crystal & case & theory & remark & Ga 2p3/2 XPS peak position on a binding-energy scale zeroed at the adsorbate-free surface's vacuum level and calibrated with one measured line [eV] \\
\hline
amorphous InGaZnO$_{4}$ bearing 6.9 OH groups per square nanometer & surface Ga atom (bonded to 4 O, and to N of the adsorbate; 0.8 Å below the adsorbate-free surface's top heavy atom) beside intact adsorbed Hf(NMe2)4, surface concentration Γ = 0.86 nm⁻² & HSE06 ΔSCF on r2SCAN+rVV10 geometries & its lab check passed, but had no case like this; one small patch, and a learned potential made the glass; the surface is metastable, as it has a lower form; its calibration, in a metal, may not carry over & 1121.89 \\